Simulation summary

r2SCAN run on Cd3Ga2GeO8 (Cm) (remark: doubtful: it includes the strain energy of another functional's geometry) finished: energy of formation = -1.57 eV/atom
PET-OMAD-S (machine-learned potential) run on ordered YSc1.5Al0.5N3 (Cm), neutral N vacancy defect (next to 1 Al), 36-atom supercell, referenced to the pure elements finished: defect formation energy = 3.76 eV
PBEsol run on YSc4N5 (R-3m), neutral Sc vacancy (site 2 of 2), 30-atom cell finished: mean outward shift of the defect site's first shell of neighbours = 0.162 Å, largest shift of a host atom = 0.164 Å
PBE run on SnZnSeTe (R3m), Ga substituting for Sn, 1 in 7 finished: density of states within about 0.4 eV of the Fermi level = 0.249 states/eV per atom
PBEsol run on BaAg2SnSe4 (I222), (010) slab, 3.7 Å thick finished: surface energy = 0.25 J/m2
HSE06@PBE run on ordered LiCl0.5Br0.5 (P4/mmm), (110) slab, 5.3 Å thick finished: theoretical smallest direct gap = 6.543 eV
PBEsol run on rock-salt SnS (Fm-3m) finished: longitudinal speed of sound in a polycrystal = 4.477 km/s, transverse speed of sound in a polycrystal = 2.465 km/s, elastic Debye temperature = 285.6 K; vs lab value: SnS (Pnma): longitudinal speed of sound 3715 m/s, or 3.715 km/s (ultrasonic pulse echo), transverse speed of sound 1701 m/s (ultrasonic pulse echo); SnS (orthorhombic, Pnma): Debye temperature 270 K (80 K)
HSE06@PBE run on ZnTe (F-43m), (110) surface, 8.7 Å film finished: electron affinity = 3.07 eV; vs lab value: ZnTe (cubic, F-43m): electron affinity 3.5 eV
PBEsol run on PtNiSi2 (Pmc21), (010) surface, 5.8 Å film finished: density of states within about 0.2 eV of the Fermi level = 0.630 states/eV per atom
B3LYP run on SiO2 (I41/amd), Ag-on-Si substitution, site fraction 1/10 finished: theoretical widest gap near the Fermi level = 4.599 eV, theoretical gap between filled and empty levels = 2.319 eV, net spin moment of the cell = 1 μB, largest spin moment on one atom = 0.384 μB; vs lab value: undoped SiO2 (amorphous): band gap 9.1 eV
optB88-vdW run on ordered W0.5Mo0.5STe (P3m1) finished: theoretical widest gap near the Fermi level = 0.587 eV, theoretical gap between filled and empty levels = 0.587 eV
LDA run on Si (Cmcm) finished: highest zone-centre vibration of the computed cell = 514.5 cm⁻¹